Compound, Case, Theory, Remark, Result
Cl-terminated Si0.5Ge0.5(100)-(2×1) (one Cl per dimer atom), "surface Cl atom (bonded to Mo of the adsorbate; 0.8 Å below the adsorbate-free surface's top heavy atom) beside reacted MoO2Cl2 (turned into Cl3MoO2 (with Cl from the slab, on Si)), surface coverage 0.82 nm⁻²", r²SCAN ΔSCF on r²SCAN+rVV10 geometries, "its lab check passed, but had no case like this; one random arrangement of the alloy; other products may be lower; less sure, as electrons probably drifted into a level that the hole pulls down", "core-level Cl 2p3/2 binding energy (from the vacuum level of the adsorbate-free surface, calibrated to one measured line) 204.05 eV"
"HfO2(-111) (monoclinic, clean surface)", "Cl atom (bonded to 2 Hf of the surface) of reacted WCl6 (split into Cl5W (on Hf and O) and Cl (on Hf)), surface coverage 0.76 nm⁻²", HSE06 ΔSCF on r²SCAN+rVV10 geometries, "its lab check passed, but had no case like this; other products may be lower", "core-level Cl 2p3/2 binding energy (from the vacuum level of the adsorbate-free surface, calibrated to one measured line) 203.78 eV"
"hydroxylated hexagonal La2O3(0001), with 10.0 OH per nm²", "Cl atom (bonded to La of the surface; accepting 4 H bonds from O) of reacted SiCl4 (split into Cl3Si (on O) and Cl (on La)), coverage 0.83 per nm²", HSE06 ΔSCF on r²SCAN+rVV10 geometries, "its lab check passed, but had no case like this; one of several forms of this termination; the surface is metastable, as it has a lower form; other products may be lower; a little less sure, as it converged slowly", "core-level Cl 2p3/2 binding energy (from the vacuum level of the adsorbate-free surface, calibrated to one measured line) 201.00 eV"
bare (100) face of TiN, "Cl atom (in Cl3Zr; bonded to Zr, and to Ti of the surface; one of 3 alike) of the adsorbed product of the step ZrCl4 → ZrCl3* + Cl*, surface coverage 0.86 nm⁻²", PBEsol ΔSCF on r²SCAN+rVV10 geometries, "its lab check passed, but had no case like this; the product may have lower forms", "core-level Cl 2p3/2 binding energy (from the Fermi level, calibrated to one measured line) 199.52 eV"
"dimerized Si(100) (2×1) with a monolayer of Cl, one on each dimer atom", "surface Cl atom (bonded to Si, and to Al of the adsorbate; 0.2 Å below the adsorbate-free surface's top heavy atom) beside intact adsorbed AlHMe2, surface coverage 0.85 nm⁻²", HSE06 ΔSCF on r²SCAN+rVV10 geometries, "its lab check passed, but had no case like this; at best metastable, as a reacted form is lower", "core-level Cl 2p3/2 binding energy (from the vacuum level of the adsorbate-free surface, calibrated to one measured line) 205.13 eV"
clean Pt(111), "Cl atom (bonded to 3 Pt of the surface) of the adsorbed product of the step MoOCl4 → MoOCl3* + Cl*, surface coverage 0.94 nm⁻²", r²SCAN ΔSCF on r²SCAN+rVV10 geometries, "its lab check passed, but had no case like this; the program warned about the relaxation's electronic state; the product may have lower forms", "core-level Cl 2p3/2 binding energy (from the Fermi level, calibrated to one measured line) 198.49 eV"
adsorbate-free Y2O3(111) in the bixbyite structure, "Cl atom (bonded to Mo, and to Y of the surface; Cl-Mo 2.67 Å, Cl-surface Y 2.77 Å) of intact adsorbed MoO2Cl2, surface coverage 0.52 nm⁻²", HSE06 ΔSCF on r²SCAN+rVV10 geometries, "its lab check passed, but had no case like this; partly dissociated, with a bond stretched by over 18%; at best metastable, as a reacted form is lower", "core-level Cl 2p3/2 binding energy (from the vacuum level of the adsorbate-free surface, calibrated to one measured line) 203.49 eV"
orthorhombic Hf0.5Zr0.5O2(100) on amorphous SiO2, added Cl atom (bonded to 1 Zr at 2.40 Å and 2 Hf at 2.52 to 2.83 Å; 0.6 Å into the orthorhombic Hf0.5Zr0.5O2 from the interface) at an O vacancy with added Cl (charge +1; 0.6 Å into the orthorhombic Hf0.5Zr0.5O2 from the interface) in a stack, PBEsol ΔSCF on HSE06 geometries, atoms' shifts narrowly missed their lab check; one small model of the interface; the alloy is an ordered stand-in, "core-level Cl 2p3/2 binding energy (from the valence band maximum of orthorhombic Hf0.5Zr0.5O2, calibrated to one measured line) 197.59 eV"
clean W(110), "Cl atom (bonded to 3 W of the surface; one of 3 alike) of reacted PCl3 (split into P (on W) and 3 × Cl (on W)), surface coverage 0.88 nm⁻²", PBEsol ΔSCF on r²SCAN+rVV10 geometries, "its lab check passed, but had no case like this; other products may be lower", "core-level Cl 2p3/2 binding energy (from the Fermi level, calibrated to one measured line) 199.63 eV"
clean Ir(111), "Cl atom (bonded to W) of intact adsorbed WOCl4, surface coverage 0.98 nm⁻²", r²SCAN ΔSCF on r²SCAN+rVV10 geometries, "its lab check passed, but had no case like this; partly dissociated, with a bond stretched by over 18%; at best metastable, as a reacted form is lower; a charge-transfer final state, so the main line may lie higher", "core-level Cl 2p3/2 binding energy (from the Fermi level, calibrated to one measured line) 198.02 eV"
"(111) facet of In2O3 in the bixbyite structure, hydroxylated to 3.4 bridging OH per nm²", "Cl atom (in AlCl2; bonded to Al; accepting an H bond from O) of the adsorbed product of the step O-H* + AlCl3 → O-AlCl2* + HCl, surface coverage 0.56 nm⁻²", HSE06 ΔSCF on r²SCAN+rVV10 geometries, "its lab check passed, but had no case like this; the product may have lower forms", "core-level Cl 2p3/2 binding energy (from the vacuum level of the adsorbate-free surface, calibrated to one measured line) 203.63 eV"
bare (110) face of In0.5Ga0.5As, "Cl atom (bonded to Ga of the surface) of reacted SiH2Cl2 (split into ClH2Si (on As) and Cl (on Ga)), surface coverage 0.69 nm⁻²", PBEsol ΔSCF on r²SCAN+rVV10 geometries, "its lab check passed, but had no case like this; the alloy is an ordered stand-in; other products may be lower", "core-level Cl 2p3/2 binding energy (from the vacuum level of the adsorbate-free surface, calibrated to one measured line) 202.81 eV"